{"compound": "Ta2N (ditantalum nitride)", "space_group": "No. 58", "system": "spin-orbit: if heavy", "method": "Ziman's formula (on r²SCAN's electron-phonon coupling, with PBEsol's spin-orbit correction)", "temperature coefficient of the phonon-limited resistivity at room temperature (r2SCAN, with any spin-orbit correction) [% per K]": 0.383}
{"compound": "TiTaB2", "space_group": "Pmc21", "system": "gap: HSE06", "method": "Meep, on PBEsol", "two-pitch best-focus delta of the mask [nm]": 5.9, "image contrast of the mask's dense lines [%]": 95.8}
{"compound": "B2AsP", "space_group": "No. 115", "method": "r2SCAN meta-GGA", "atomic volume [Å³/atom]": 12.6}
{"compound": "IrReW6", "space_group": "No. 200", "method": "r2SCAN meta-GGA", "incompressibility [GPa]": 334}
{"compound": "MgSiTe5", "space_group": "I-4", "method": "r²SCAN+rVV10", "heat of formation [eV/atom]": -0.30}
{"compound": "Pt3CuO6", "space_group": "No. 65", "method": "r²SCAN+U", "density ρ [g cm⁻³]": 11.06, "E_hull (compound itself excluded from the hull) [meV atom⁻¹]": -12, "density of states at the Fermi level [per eV per atom]": 0.16}
{"compound": "RuScNOF6", "space_group": "No. 46", "method": "the Bethe-Salpeter equation for an X-ray absorption spectrum (on r²SCAN's bands)", "σ_abs at the first O K-edge XAS peak (BSE) [Mb]": 6.82}
{"compound": "Ba2Pd", "space_group": "I41/amd", "method": "r2SCAN meta-GGA", "incompressibility [GPa]": 15}
{"compound": "FeMnO2", "space_group": "No. 115", "system": "temperature: 300", "method": "Boltzmann equation in r²SCAN+U", "mean phonon Γ/ω (r2SCAN+U, 300 K) [%]": 2.4, "wave-like tunneling fraction of the lattice thermal conductivity at room temperature from the Boltzmann transport equation with r2SCAN+U [%]": 2.02}
{"compound": "Y2Zr3O9", "space_group": "P-1", "method": "r2SCAN meta-GGA", "electronic contribution to the dielectric constant": 4.50, "lowest zone-centre optical mode frequency [cm⁻¹]": 84, "highest zone-centre phonon wavenumber with the longitudinal-optical (LO) correction [cm⁻¹]": 776, "average frequency of the IR-active modes [cm⁻¹]": 172}
{"compound": "WO2 (tungsten dioxide)", "space_group": "No. 160", "measured": "WO2 (P21/c): formation enthalpy -2.037 eV/atom (298.15 K)", "method": "r²SCAN+rVV10", "heat of formation [eV/atom]": -2.09}
{"compound": "OsCo2Ge4(112) slab", "space_group": "No. 88", "system": "non-spin-polarized", "method": "r2SCAN meta-GGA", "E_surf [J/m2]": 1.63}
{"compound": "K4Ca4Mn8Sn3Sb5", "space_group": "P4mm", "method": "r2SCAN meta-GGA", "density ρ [g cm⁻³]": 4.38, "E_hull (compound itself excluded from the hull) [meV atom⁻¹]": 32, "cohesive energy E_c [eV/atom]": 3.06, "density of states at the Fermi level [per eV per atom]": 0.40}
{"compound": "Al4CuSc", "space_group": "No. 123", "method": "r2SCAN meta-GGA", "heat of formation [eV/atom]": -0.37}
{"compound": "Al3Zn2MgSb3Te3", "space_group": "No. 4", "method": "G₀W₀@r²SCAN, before the exciton", "theoretical G0W0 band gap without excitonic effects [eV]": 2.53}
{"compound": "LuSc2Pt3", "space_group": "Cmmm", "method": "r²SCAN, with independent particles", "film k at 193 nm": 2.42, "index of refraction of the film at 193 nm": 1.60, "layer thickness d (OD = 3, λ = 193 nm) [nm]": 44}
{"compound": "cubic nickel diphosphide", "space_group": "No. 205", "measured": "NiP2 (C2/c): formation enthalpy -30.9 kcal/mol (298 K)", "method": "HSE06 hybrid DFT", "heat of formation [eV/atom]": -0.44}
{"compound": "Sn2MgTe3", "space_group": "No. 164", "method": "r²SCAN+rVV10", "incompressibility [GPa]": 48}
{"compound": "SnGeSe4", "space_group": "No. 82", "method": "HSE06 hybrid DFT", "theoretical minimum direct energy gap [eV]": 2.22}
{"compound": "CdBeS2", "space_group": "I-42d", "system": "carriers: holes", "method": "full matrix elements in PBEsol, on HSE06's bands", "full-matrix-element hole mobility [cm²/Vs]": 36}
{"compound": "Rb7Pb7BO12", "space_group": "R3", "system": "temperature: 300", "method": "Boltzmann equation in PET-MAD, on a structure that the potential relaxed and DFT didn't", "average lattice thermal conductivity at room temperature from the Boltzmann transport equation with a machine-learned potential [W/(m·K)]": 0.58, "MLIP-BTE lattice thermal conductivity κ_L in the best-conducting direction at room temperature [W/(m·K)]": 0.60, "lattice thermal conductivity along the least conductive direction at room temperature (BTE, machine-learned potential) [W/(m·K)]": 0.53, "lattice thermal conductivity anisotropy ratio κ_max/κ_min at room temperature (BTE, machine-learned potential)": 1.11, "average isotopically pure lattice thermal conductivity at room temperature (BTE, machine-learning potential) [W/(m·K)]": 0.58, "phonon ⟨Γ/ω⟩ at room temperature (MLIP, BTE) [%]": 7.28}
{"compound": "Ba4Cu4Sn19", "space_group": "I-43m", "method": "r²SCAN+rVV10", "density ρ [g cm⁻³]": 6.38, "E_hull (compound itself excluded from the hull) [meV atom⁻¹]": 53, "cohesive energy E_c [eV/atom]": 3.67, "density of states at the Fermi level [per eV per atom]": 0.25}
{"compound": "π-terbium orthoborate", "space_group": "No. 15", "method": "r²SCAN, quasi-harmonic to first order", "c-axis CTE at room temperature (r2SCAN) [×10⁻⁶ K⁻¹]": 3.7}
{"compound": "ZrPbTl3Te4I", "space_group": "No. 76", "method": "r²SCAN+rVV10", "atomic volume [Å³/atom]": 34.8}
{"compound": "ruarsite (RuAsS)", "space_group": "P21/c", "method": "HSE06 hybrid DFT", "BTE-calculated κ_latt in the direction of easiest heat flow at room temperature (DFT-HSE06) [W/(m·K)]": 48.44}
{"compound": "Nb3TaN4", "space_group": "No. 187", "method": "r2SCAN meta-GGA", "shear modulus [GPa]": 236, "elastic modulus [GPa]": 575}
{"compound": "MnSc3C4", "space_group": "No. 71", "method": "r2SCAN meta-GGA", "atomic volume [Å³/atom]": 11.4}
{"compound": "Sn2Ir2Ba", "space_group": "No. 129", "method": "SCAN", "atomic volume [Å³/atom]": 22.7}
{"compound": "Sn2Sr6NF(221) slab", "space_group": "No. 225", "method": "r2SCAN meta-GGA", "E_surf [J/m2]": 0.76}
{"compound": "AlCo3FeSi", "space_group": "No. 156", "method": "r2SCAN meta-GGA", "shear modulus [GPa]": 125, "elastic modulus [GPa]": 314}
{"compound": "AlN", "space_group": "F-43m", "system": "temperature: 300, grain: 20", "measured": "AlN (hexagonal, P63mc): thermal conductivity 285 W/(m K)", "method": "Boltzmann equation in the hybrid HSE06", "average lattice thermal conductivity at room temperature from the Boltzmann transport equation (HSE06) [W/(m·K)]": 313.58, "lattice thermal conductivity along the least conductive direction at room temperature (BTE, HSE06) [W/(m·K)]": 313.58, "ratio of κ_L along the most conductive direction to that along the least conductive at room temperature (Boltzmann transport, HSE06)": 1.00, "mean relative phonon linewidth at room temperature (BTE, HSE06) [%]": 0.18, "fractional contribution of the wave-like channel to κ_ph at room temperature (BTE, HSE06 force constants) [%]": 0.57, "isotropically averaged κ_ph for 20 nm grains at room temperature at the HSE06 level [W/(m·K)]": 39.9}
{"compound": "Cd5Hg3As4Br4", "space_group": "No. 25", "method": "r²SCAN+rVV10", "average electron effective mass [m_0]": 0.18}